DFT results

rev-vdW-DF2 predicts that SiH3I adsorbed on Ni-terminated δ-Ni2Si(100) (axes b < a < c) has a shortest Si–Ni bond length between adsorbate and surface of 2.20 Å, a shortest H–Ni bond length between adsorbate and surface of 1.56 Å, a shortest I–Ni bond length between adsorbate and surface of 2.60 Å, a maximum Si–H bond distance in the adsorbate of 1.79 Å and a r(Si–I) within the adsorbate of 2.66 Å.
rev-vdW-DF2 gives SiHI2 adsorbed on Ni/Si-terminated NiSi(111) (remark: some starts fell apart, so it may be short-lived) a shortest Si–Ni bond length between adsorbate and surface of 2.20 Å, a shortest I–Si bond length between adsorbate and surface of 2.72 Å, a maximum I–Si bond distance in the adsorbate of 2.70 Å and a r(Si–H) within the adsorbate of 1.50 Å.
rev-vdW-DF2 gives Si(CH3)(OCH(CH2N(CH3)2)(CH3)) adsorbed on Ni(111) a shortest Si–Ni bond length between adsorbate and surface of 2.22 Å, a shortest N–Ni bond length between adsorbate and surface of 2.17 Å, a r(C–Si) within the adsorbate of 1.89 Å, a r(Si–O) within the adsorbate of 1.68 Å, a r(O–C) within the adsorbate of 1.42 Å and a largest C-C bond length inside the adsorbate of 1.53 Å.